r2SCAN predicts that InAlO3 (R3c, no. 161) has a lattice constant a of 5.141 Å, a lattice constant c of 13.33 Å, a density of 6.196 g/cm³ and a mean distance to the nearest neighbour of 1.929 Å.

PET-OMat-S (machine-learned potential) predicts that BaCaSb (I4/mmm, no. 139) has a highest zone-centre vibration of the computed cell of 203.6 cm⁻¹.

HSEsol gives SrLaO4 (Cm, no. 8) ((100)-plane biaxial strain: +2.25%) a lowest optical phonon at the zone centre (negative if imaginary) of -207.1 cm⁻¹.

HISS predicts that W3Hg (Pm-3n, no. 223) has a volume of 16.3 Å³ per atom.

r²SCAN+D3(BJ)-ATM predicts that TiSi2C3 (P3m1, no. 156) (remark: without LO-TO splitting) has a highest zone-center phonon of 900 cm⁻¹.

r²SCAN+rVV10 predicts that BaReN3 (Cmcm, no. 63) has a density of states within about 0.2 eV of the Fermi level of 0.322 states/eV per atom.

HSE12s gives HfGaAs (P4/nmm, no. 129) a density of states within about 0.2 eV of the Fermi level of 0.514 states/eV per atom.

r2SCAN gives YRh3Sn2 (P6mm, no. 183) a density of states within about 0.2 eV of the Fermi level of 0.248 states/eV per atom, a Drude plasma energy (mean over directions) of 4.492 eV, a Drude plasma energy (in the basal plane) of 3.004 eV, a Drude plasma energy (along c) of 6.518 eV, a resistivity times mean free path, ρλ (mean over directions) of 20.05 10⁻¹⁶ Ω m² and a resistivity times mean free path, ρλ (in the basal plane) of 38.84 10⁻¹⁶ Ω m².

HISS predicts that Mg2Sc6O (Fm-3m) has a lowest optical phonon at the zone centre (negative if imaginary) of 50.35 cm⁻¹.

r2SCAN predicts that Nb3Mo3Pt2 (R32) has a density of states within about 0.2 eV of the Fermi level of 1.045 states/eV per atom.

PBEsol predicts that In3Ga2Al2P7 (I-4m2, no. 119) has a hole mass (harmonic mean over directions) of 0.235 m_e, a shear modulus (Hill average) of 40.23 GPa, a Young's modulus (Hill average) of 102.8 GPa, an elastic constant C11 of 139.1 GPa and an elastic constant C12 of 33.07 GPa.

r2SCAN gives Ru2HfGe2 (I4/mmm, no. 139) (constrained to the Co2HfGe2 lattice) a mean distance to the nearest neighbour of 2.411 Å and a mean distance from the Ru site to its 4 nearest neighbours of 2.325 Å.

HSE06+D3(BJ) predicts that NbWS4 (P2/m, no. 10) has a density of states within about 0.4 eV of the Fermi level of 0.357 states/eV per atom and a highest zone-centre vibration of the computed cell of 438.8 cm⁻¹.

PET-OMAD-S (machine-learned potential) gives MnP-type PtGe (Pnma) a highest zone-centre vibration of the computed cell of 248.7 cm⁻¹.

WC gives Ag2In (Cmcm) a density of states within about 0.2 eV of the Fermi level of 0.274 states/eV per atom.

PBEsol predicts that Zr2VAl3 (R-3m, no. 166) (ε_[0001] = -1.2%, uniaxial) has a calculated band gap of 0.00 eV.

MEAM (force field) gives Cu3Au-type PtNi3 ((001)-plane biaxial strain: +0.5%) a volume of 12.0 Å³ per atom.

r²SCAN+rVV10 gives NbV2 (Fd-3m) a volume of 15.0 Å³ per atom.

r2SCAN predicts that Y2Sc2CSb2 (I4/mmm, no. 139) has a volume of 22.6 Å³ per atom.

rVV10 predicts that CoTeI (Pmmn, no. 59) (ε_[100] = +1.6%, uniaxial) has a lowest optical phonon at the zone centre (negative if imaginary) of 51.32 cm⁻¹.

PBEsol predicts that LaYMo2N6 (Amm2, no. 38) has a transverse speed of sound in a polycrystal of 3.260 km/s and an elastic Debye temperature of 449.7 K.

PBEsol gives ZnPd5Al4 (P4/mmm, no. 123) (constrained to the MgPd5Al4 lattice) a phonon-limited resistivity at 300 K of 10.7 μΩ cm.

PET-OMAD-S (machine-learned potential) predicts that TaNb5As2P4 (Imm2) has a formation energy of -0.97 eV per atom.

LDA gives TiSnSe2Te2 (C2/m, no. 12) (remark: doubtful: it includes the strain energy of another functional's geometry) a formation energy of -0.53 eV per atom.

PBEsol gives AgHg2GaTe4 (I-42m, no. 121) a volume of 32.1 Å³ per atom.

r2SCAN gives RaAlInTe4 (I222, no. 23) (ε_[100] = +1.2%, uniaxial) a volume of 39.1 Å³ per atom.

r2SCAN gives MgPbCdCuTe4 (P2/m, no. 10) a volume of 28.7 Å³ per atom.

LDA predicts that YRu2P2 (I4/mmm, no. 139) has a density of states within about 0.2 eV of the Fermi level of 0.368 states/eV per atom.

LDA predicts that In2GeSb2Te7 (P-3m1, no. 164) (remark: doubtful: it includes the strain energy of another functional's geometry) has a formation energy of -0.15 eV per atom.

LDA predicts that LaCo2In2B (P4/mmm, no. 123) (remark: doubtful: it includes the strain energy of another functional's geometry) has a formation energy of -0.25 eV per atom.

r2SCAN predicts that Tl2MgSiS4 (I-42m, no. 121) (constrained to the K2MgSiS4 lattice) has a calculated band gap of 1.19 eV.

HSE06 gives Co4HfNbSi4 (Cmmm) (+1.6% uniaxial strain along [100]) a density of states within about 0.2 eV of the Fermi level of 0.305 states/eV per atom, an energy relative to the unstrained cell of 3.746 meV/atom and a uniaxial stress, positive in tension of 5.755 GPa.